Computed values

Compound & Space group & Theory & net magnetic moment μ [Bohr magnetons per atom] \\
\hline
Nb$_4$Fe$_3$ & P6/mmm, hexagonal & DFT-r2SCAN & 0.8 \\
ordered In$_{0.25}$Al$_{0.75}$P & P6$_3$mc, hexagonal & DFT-HSE06 & 0.0 \\